Ca-doped wurtzite Zn₀.₆₇Mg₀.₃₃O with Ca on 16.7% of cation sites, fully relaxed Zn₂₄Mg₁₆Ca₈O₄₈ supercell, one special quasi-random structure by DFT-PBEsol (remark: the same calculation in r2SCAN+rVV10 missed its lab check) => ε∞ (E ⊥ c) 3.84, electronic dielectric constant along [0001] 3.92
VSi2 [P6222], free-standing 2.32 nm thick (0001) film, 11 atomic layers, 300 K, current along [11-20] by PBEsol on rescaled r2SCAN geometries (remark: not checked against measurements) => Sharvin conductance per unit width 10.9 G₀/nm, ballistic conductance per unit area 0.364 ×10¹⁵ S/m², ballistic conductance per unit area relative to bulk 0.845, conductivity relative to bulk at the same constant relaxation time 0.741, relative contribution of the majority spin channel to the total ballistic conductance 48 %
the reaction CH3CHC* → CH2CHC* + H* on Al/Cu-terminated η2-CuAl(001) (axes b < c < a) by r2SCAN+rVV10//rev-vdW-DF2 (remark: the same calculation in rev-vdW-DF2 missed its lab check; the barrier may be too low, as DFT didn't follow the whole path) => Ea from the adsorbed reactant 1.24 eV
(0001) slab in vacuum with 7 cation layers cleaved from bulk wurtzite AlN (space group P6_3mc), 2×2 cell, 3 OH⁻ on the positive face and 3 H⁺ on the negative face, 1 Lu substituting Al per 33 Å² cell, dopants in the outermost cation layer of the positive face by r2SCAN+rVV10 (remark: not checked against measurements; includes a lasting rearrangement of the host) => dopant-induced mean bond-vector change of cation layer 1 (layers counted from the polarization's positive face) 0.65 Å, dopant-induced mean bond-vector change of cation layer 2 (layers counted from the polarization's positive face) 0.14 Å, dopant-induced mean bond-vector change of cation layer 3 (layers counted from the polarization's positive face) 0.04 Å, dopant-induced mean bond-vector change of cation layer 4 (layers counted from the polarization's positive face) 0.01 Å, dopant-induced mean bond-vector change of cation layer 5 (layers counted from the polarization's positive face) 0.00 Å, dopant-induced mean bond-vector change of cation layer 6 (layers counted from the polarization's positive face) 0.00 Å
Ge monovacancy near the interface between SiO₂ and Ge(001), 2.0 Å into the Ge from interface 1, at a site bonded to 4 Ge by TASK (remark: one site in one model; shallow levels aren't counted) => ground-state charge state in the p-type limit (EF at the Ge VBM) -1 e, stable charge state at the Ge CBM -2 e
perfect crystal of CsCl-type RuAl, strained in tension perpendicular to (111) at 0 K, lateral lattice vectors frozen, shear not allowed, minimal cell and hence no slip, tensile stress > 0 by RPBE => normal stress under 18% tensile strain 27.3 GPa, normal stress under 21% tensile strain 27.9 GPa, normal stress under 24% tensile strain 27.9 GPa, normal stress under 27% tensile strain 28.1 GPa, normal stress under 30% tensile strain 28.2 GPa, normal stress under 33% tensile strain 28.2 GPa
amorphous HfO₂ with fluorine, reconstructed, recoil ejection of HfF from the surface, outward-normal kick to the whole HfF group incl. shared ligands, 4 Hf-O, 2 Hf-F and 1 F-Hf bonds to the surface, Hf 3.49 Å below the highest atom, 1.19 nm² cell, 0 K, one trajectory, 26.12 eV recoil, departing fragment = kicked atoms plus ligands that stayed on them, minus any that broke away by r2SCAN molecular dynamics (remark: a learned potential made the glass) => height gained by the departing fragment at t = 97.76 fs 3.54 Å, height gained by the departing fragment at t = 117.91 fs 4.04 Å, height gained by the departing fragment at t = 138.57 fs 4.53 Å, height gained by the departing fragment at t = 159.58 fs 5.03 Å, height gained by the departing fragment at t = 180.8 fs 5.51 Å, height gained by the departing fragment at t = 204.5 fs 6.00 Å
4H-SiC [P63mc], Ga on Si's site next to vanadium (V, which isn't a vacancy) on Si's site, in its lowest form at each charge by DFT-HSE06 (remark: not checked against measurements) => trace of the relaxation volume tensor for q = -1, EF at the VBM 8.3 Å3, ΔV_rel (q = -1, EF = EC) 7.9 Å3, strain derivative of the defect formation energy, dE_f/dε, for biaxial tension in the (001) plane, q = -1, EF at the VBM -223 meV/%, lowest slope of formation energy vs. tensile strain among defect orientations, uniaxial stress along [100], charge -1, Fermi level at the valence band maximum -93 meV/%, strain coefficient of the formation energy (tension positive) for uniaxial loading along [100] with free lateral relaxation, most positive over orientations, charge -1, Fermi level at EV -79 meV/%
a single Mo adatom on Al(111) with Bi in a quarter of its top layer by r2SCAN+rVV10 (remark: a lower site may have been missed; the adatom is metastable, as it's lower once it enters or rearranges the surface; the adatom is partly embedded, or the surface buckles under it; the added element's arrangement is assumed) => energy change on exchange with a surface atom -1.818 eV
reaction Co(iPr-amd)2* → Co(CH3CH(CH2)NC(CH3)NCH(CH3)CH3)(iPr-amd)* + H* on Co/Si-terminated CoSi(100) precovered with 2.6 CH3 per nm², 1.56 nm² cell, iPr-amd: N,N'-diisopropylacetamidinate by RPBE//rev-vdW-DF2 (remark: a bond is so stretched that an adsorbate may be little more than its pieces; may be bound too weakly, as this method favours another spin; the reactant is unbound in this method, so this means little) => Ea from the adsorbed reactant 1.16 eV
NiSi [Pnma], O migration by the interstitial mechanism, at the highest saddle for diffusion along [010], O next to 2 Si and 2 Ni by DFT-r2SCAN => minimum O-Si distance 1.65 Å, minimum O-Ni distance 2.11 Å, distance from O to the nearest ideal Si lattice site 1.32 Å, O hop length 0.91 Å
adsorbate-free Ni (111) facet, surface Ni atom (bonded to H and 9 Ni, and to C of the adsorbate; level with the adsorbate-free surface's top heavy atom; one of 2 alike) beside the adsorbed product of the step ZnEt2 → ZnEt* + Et*, θ = 1.20 nm⁻² by PBEsol ΔSCF on r2SCAN+rVV10 geometries (remark: its lab check passed, but had no case like this; its calibration, in a metal, may not carry over; the product may have lower forms; about the mean of a spin-split line) => Ni 2p3/2 BE (vs. EF, one-point calibration to experiment) 851.94 eV
AlIr [Pm3̄m], unsupported (110) film with a thickness of 5.08 nm, made, 24-layer slab at 300 K, current in the [11̄0] direction by DFT-r2SCAN (remark: not checked against measurements) => Sharvin conductance per unit width 16.6 G₀/nm, ballistic conductance per unit area 0.253 ×10¹⁵ S/m², ballistic conductance per unit area relative to bulk 0.825, conductivity relative to bulk at the same constant relaxation time 0.644
non-crystalline In–Ga–Zn oxide with [In]:[Ga]:[Zn] = 2:3:1, Zn atom (bonded to 5 O; 2.48 Å from the defect) at interstitial H (charge +1; as a hydroxyl; nearest metals Zn at 2.5 Å, In at 2.7 Å, Zn at 2.7 Å, In at 2.8 Å and Ga at 3.1 Å) by HSE06 on r2SCAN geometries (remark: such values missed their lab check; a learned potential made the glass; includes a lasting rearrangement of the glass) => ⁶⁷Zn quadrupole coupling C_Q (eQV_zz/h) 12.2 MHz
rearranged form of bare C54-TiSi₂(001), after adsorbing 7.7 Br per nm², removal of one surface atom as TiBr(g), cell area 1.57 nm² by r2SCAN+rVV10 (remark: not checked against measurements; a rebuilt layer, which a real surface needn't reach; an upper bound) => removal energy at the easiest site found, with any ligands taken from the surface 5.54 eV
one additional S atom incorporated in an amorphous MoN matrix, one supercell, at the highest saddle point of the lowest-barrier percolating path, neighbors N 1.91, Mo 2.31, Mo 2.33, Mo 2.33, Mo 2.61, Mo 2.90 Å, no zero-point energy by DFT-r2SCAN (remark: not checked against measurements; for H in metallic glasses such barriers are mostly above the measured ones; a learned potential made the glass) => activation energy for permeation per atom relative to triplet S₂ gas 2.47 eV